Simulation summary

formula, symmetry, case, functional, remark, result
α-cristobalite SiO2(101) surface with 4.9 single silanol groups per nm², -, "band of the bend of OH bonded to Si (mixed with the Si-O stretch of OH bonded to Si; motion of the slab's own bonds; one mode per cell) at the reacting site before the step O-MoCl4* + H2S → O-MoCl3(SH)* + HCl (earlier: MoCl5 binds at O-H and loses Cl as HCl), cell area 1.6 nm²", r2SCAN+rVV10, such values missed their lab check in r2SCAN+rVV10, harmonic frequency 984 cm-1
"Si(100)-(2×1), with one H on each dimer atom", -, "band of the symmetric C-H stretch of CH3 bonded to C (one mode per cell) at the reacting site after the step Si-H* + Ru(EtCp)(dmpd) → Si-Ru(EtCp)* + Hdmpd (dmpd = 2,4-dimethylpentadienyl), 1.2 nm² cell", r2SCAN+rVV10, the product may have lower forms, harmonic frequency 3013 cm-1; anharmonic wavenumber estimated from a Morse potential 2885 cm-1; vibrational wavenumber in the harmonic approximation with hydrogen exchanged for deuterium 2166 cm-1
wurtzite GaN, P63mc, "B on Ga's site next to Mg on Ga's site, charge 0, C1 symmetry, local vibrational mode: the 3rd highest of 9, mostly of atoms other than the defect's B", r²SCAN, -, harmonic vibrational frequency 802 cm-1; harmonic wavenumber ν̃ after ¹¹B → ¹⁰B isotope substitution of the defect boron atom 805 cm-1
(0001) face of beta-Si3N4 carrying 6.0 NH2 sites and 6.0 NH sites per nm², -, "band of the symmetric C-H stretch of CH3 bonded to N (3 modes per cell) at the reacting site before the step N-Hf(NH2)(NMe2)2* + NH3 → N-Hf(NH2)2(NMe2)* + HNMe2 (earlier: Hf(NMe2)4 binds at N-H and loses NMe2 as HNMe2, then NH3 replaces the grafted group's NMe2 with NH2, releasing HNMe2), cell area 1.5 nm²", PBEsol, such values missed their lab check in r2SCAN+rVV10, ω_harm (intensity-weighted mean) 2835 cm-1
corundum (alumina), -, "Mg_Al–C_Al center, charge +3, C1 symmetry, local vibrational mode: the highest of 3, mainly a stretch of O-C", r²SCAN, "its lab check passed, but had no case like this; the ground state's spin is unsure", harmonic vibrational frequency 1446 cm-1; harmonic vibrational wavenumber after ¹²C → ¹³C isotopic substitution of the defect's C 1405 cm-1; harmonic wavenumber after ¹⁶O → ¹⁸O isotopic substitution of one oxygen atom 1.28 Å from the defect's carbon 1431 cm-1
OH-terminated monoclinic HfO2(001) (7.6 bridging OH nm⁻²), -, "band of the bend of OH bonded to two Hf (the highest in wavenumber of 4 such; 3 modes per cell) at the reacting site before the step O-H* + (O)2HfCl2* → (O)3HfCl* + HCl (earlier: HfCl4 binds at O-H and loses Cl as HCl, then the grafted group loses Cl as HCl to another O-H; one surface proton had also moved), cell area 1.1 nm²", PBEsol, such values missed their lab check in r2SCAN+rVV10, ω_harm (intensity-weighted mean) 1164 cm-1